{"compound": "amorphous-phase Ta2O5", "system": "one Kr atom, most favorable site in one cell, center to nearest glass atom 2.58 Å before insertion, shortest contact after insertion 2.81 Å for Kr–O", "method": "rev-vdW-DF2 on r2SCAN+rVV10 geometries", "remark": "not checked against measurements; a learned potential made the glass", "incorporation energy E_inc (free-gas reference, negative means bound) [eV]": 0.58}
{"compound": "Si(100)-(2×1), with one NH2 and one H on each dimer, and every NH2 on the same side of the row", "system": "band of the Hf-N stretch of NH bonded to Hf and Si (one mode per cell) at the reacting site after the step N-H* + HfCl4 → N-HfCl3* + HCl, 1.2 nm² cell", "method": "r2SCAN+rVV10", "remark": "the product may have lower forms", "wave number (harmonic) [1/cm]": 588, "harmonic wavenumber ν̃ of the deuterated analogue (D instead of H) [1/cm]": 542}
{"compound": "dissociation of adsorbed SiCl2 into adsorbed SiCl and Cl on Co/Si-terminated CoSi(100) with 10.2 preadsorbed O atoms per nm²", "system": "slab area 1.17 × 10⁻¹⁴ cm² per cell", "method": "harmonic transition-state theory on optB88-vdW//rev-vdW-DF2", "remark": "the same calculation in rev-vdW-DF2 missed its lab check on clean surfaces' barriers; the surface itself rearranges; the layer rearranges into a lower form than its reference; an adsorbed state may be short-lived; the saddle has no imaginary mode on a rigid slab; counts from the reactant's rearranged layer; may include a further rebuilding of the surface", "log10 of the reverse rate coefficient in s⁻¹ per surface site at 300 °C, for unit coverages of the reacting species": 11.1}
{"compound": "reaction Rh(CH2CHCH2)(CO)2* + H* → Rh(CO)2* + CH3CHCH2* on Si-terminated MnP-type RhSi(011) (axes b < a < c) precovered with 12.6 H per nm²", "system": "slab area 1.58 × 10⁻¹⁴ cm² per cell", "method": "rev-vdW-DF2", "remark": "the layer rearranges into a higher form than its reference, and a lower one may exist; the barrier may be too low, as DFT didn't follow the whole path; DFT didn't follow the whole path", "stretched Rh-C bond length in the TS geometry (bond breaking) [angstrom]": 2.26, "C-H bond length in the transition state (forming bond) [angstrom]": 1.58, "modulus of the imaginary harmonic frequency of the transition structure on a rigid slab [1/cm]": 1015, "net QTAIM charge on the adsorbate in the transition state [e]": -0.84, "ZPE correction to Ea,fwd [eV]": -0.06}
{"compound": "HfSiO4", "space_group": "I41/amd", "system": "vanadium (V, which isn't a vacancy) on Hf's site, charge 0, spin 1/2, about D2d symmetry, nucleus: V with 8 O at 2.05 to 2.17 Å, part of the defect and with the most spin", "method": "PBEsol on HSE06 geometries", "remark": "transition-metal guests' couplings missed their lab check; the orbital term is left out, and may be large", "⁵¹V isotropic HFCC [MHz]": -142, "axial anisotropy (A∥ − A_iso)/2 of the ⁵¹V hyperfine tensor [MHz]": -103}
{"compound": "fluorinated (-111)-oriented surface of monoclinic-phase HfO2 with fluorine at 18.3 atoms per square nanometre", "system": "one impact of a neutral 5 eV Cl atom, normal incidence at 0 K, aimed 0.1 Å off the highest Hf, the path missing an F 1.8 Å above the top by 0.54 Å and a top-level Hf by 0.10 Å", "method": "r2SCAN molecular dynamics", "remark": "one trajectory, not a mean", "maximum depth d_max of Cl below the topmost host atom (negative above it) [angstrom]": -2.04, "nearest approach of the impinging particle to any fluorine atom [angstrom]": 1.75, "nearest approach of the impinging particle to any hafnium atom [angstrom]": 2.52, "nearest approach of the impinging particle to any oxygen atom [angstrom]": 2.33}
{"compound": "vacant O site near the boundary between HfO2 and GaN(0001)", "system": "interface 2, GaN (000-1) (N face)/amorphous HfO2, d = 3.5 Å into the HfO2, site bonded to 4 Hf atoms", "method": "r²SCAN", "remark": "one site in one model; one charge is only metastable; the glass itself may hold the carrier; the same calculation in HSE06 missed its lab check", "thermodynamic charge-state transition energy (+1/0) from the valence band top of GaN [eV]": 2.71}
{"compound": "SiO2(101) (α-cristobalite, 4.9 single silanols/nm²)", "system": "band of the Si-O stretch of O bonded to Hf and Si (mixed with the Hf-O stretch of O bonded to Hf and Si; one mode per cell) at the reacting site before the step Hf-O-H* + Zr(NMe2)4 → Hf-O-Zr(NMe2)3* + HNMe2 (earlier: HfCl4 binds at O-H and loses Cl as HCl, then H2O replaces the grafted group's Cl with OH, releasing HCl (three times)), computational cell 1.6 nm² in area", "method": "rev-vdW-DF2", "remark": "not checked against measurements", "surface-normal component of the infrared intensity per cell [km/mol]": 350}
{"compound": "HI* + F* → HF* + I* over Mo(110) at an F precoverage of 10.7 per nm²", "system": "slab area 1.12 × 10⁻¹⁴ cm² per cell", "method": "harmonic transition-state theory on rev-vdW-DF2", "remark": "this method missed its lab check on clean surfaces' barriers; an adsorbed state may be short-lived; the layer rearranges into a higher form than its reference, and a lower one may exist; the layer has a lower arrangement that the search missed", "log10 k_fwd (s⁻¹ per site, unit coverages) at 200 °C": 10.3, "log10 k_fwd (s⁻¹ per site, unit coverages) at 300 °C": 10.6, "log10 k_fwd (s⁻¹ per site, unit coverages) at 400 °C": 10.9, "log10 of the reverse rate coefficient in s⁻¹ per surface site at 300 °C, for unit coverages of the reacting species": 3.0}
{"compound": "N(CH3)2* dissociation to CH3NCH2* + H* on the RuAl(110) surface exposing both Al and Ru", "method": "harmonic transition-state theory on rev-vdW-DF2", "remark": "this method missed its lab check on barriers", "log10 of the forward rate coefficient in s⁻¹ at 200 °C": 10.9, "log10 of the forward rate coefficient in s⁻¹ at 300 °C": 11.3, "log10 of the forward rate coefficient in s⁻¹ at 400 °C": 11.5, "log10 of the reverse rate coefficient in s⁻¹ per surface site at 300 °C, for unit coverages of the reacting species": 4.0}
{"compound": "silicon carbide", "space_group": "F-43m, no. 216", "system": "(111) equi-biaxial tensile straining with free Poisson relaxation perpendicular to the plane", "method": "r²SCAN", "normal stress σ along the in-plane [1-10] direction at the highest point of the stress-strain curve (σ > 0 in tension) [GPa]": 47.8, "in-plane normal stress σ ⊥ [1-10] at σ_max (+ for tension) [GPa]": 47.8, "d_min(Si–C) at peak stress (neighbor pairs of the unstrained lattice) [angstrom]": 1.86, "maximum Si–C bond length at peak stress (bonds as defined in the unstrained crystal) [angstrom]": 2.21}
{"compound": "amorphous indium gallium oxide with an atomic In:Ga ratio of 1:2", "system": "Ga atom (neighbours O at 1.82, 1.88, 1.91 and 1.92 Å; nearest metal Ga at 2.99 Å; 2.25 Å from the defect) at an O vacancy (charge +2; the missing O was bonded to 3 Ga; nearest metals Ga at 2.0 Å, Ga at 2.1 Å, Ga at 2.2 Å, In at 3.2 Å and Ga at 3.7 Å)", "method": "LAK ΔSCF on r2SCAN geometries", "remark": "not checked against measurements; a learned potential made the glass; includes a lasting rearrangement of the glass; without the cell's charged background, about 0.2 eV higher per unit of positive charge", "XPS chemical shift ΔEb of the Ga 2p level relative to its mean in the defect-free film [eV]": 0.89}
{"compound": "a Ge vacancy near the interface of pseudomorphic Si0.5Ge0.5 on Si(001)", "system": "7.7 Å into the Si0.5Ge0.5 from interface 1, at a site bonded to 3 Ge + 1 Si", "method": "HSE", "remark": "one site in one model", "total spin moment in charge state +1 [μB]": 1, "nearest Ge–Ge spacing across the vacancy for q = +1 [angstrom]": 2.92, "largest Hirshfeld atomic magnetic moment, on Ge, in charge state +1 [μB]": 0.31}
{"compound": "monoclinic ZrO2", "space_group": "P21/c", "system": "Al on Zr's site next to Cl on O's site, charge +1, spin 1/2, on the O site with 3 Zr at a mean 2.09 Å, about C1 symmetry, nucleus: Zr with 7 O at 2.01 to 2.41 Å, 2.17 Å from the atom with the most spin", "method": "PBEsol on HSE06 geometries", "remark": "this charge is never the stable one; the isotropic part lacks core polarization", "⁹¹Zr anisotropic hyperfine coupling constant b (A∥ = a + 2b) [MHz]": -0.01}
{"compound": "monolayer of SnS-type PbSnS2 whose upper sublayer holds Sn and S and whose lower sublayer holds Pb and S", "system": "coherent reversal path at constant lattice", "method": "r2SCAN+rVV10", "remark": "not checked against measurements", "energy barrier ΔE for ferroelectric switching [meV per 4-atom cell]": 23.63}
{"compound": "InGaZnO4 with an amorphous structure", "system": "In atom (neighbours O at 2.12, 2.12, 2.14 and 2.16 Å; H at 1.80 Å; nearest metal Zn at 2.98 Å; 1.8 Å from the defect) at interstitial H (charge -1; as H on metal; nearest metals In at 1.8 Å, In at 2.2 Å, Zn at 2.4 Å, Ga at 3.1 Å and Ga at 3.3 Å)", "method": "LAK ΔSCF on r2SCAN geometries", "remark": "not checked against measurements; a learned potential made the glass; usually not the lowest form at this charge; includes a lasting rearrangement of the glass; without the cell's charged background, about 0.2 eV higher per unit of positive charge", "XPS chemical shift ΔEb of the In 3d level relative to its mean in the defect-free film [eV]": 0.09}